We ran DFT (r2SCAN) on PtNi2Al3 in P4/mmm and found that its density of states within about 0.2 eV of the Fermi energy is 0.368 states/eV per atom.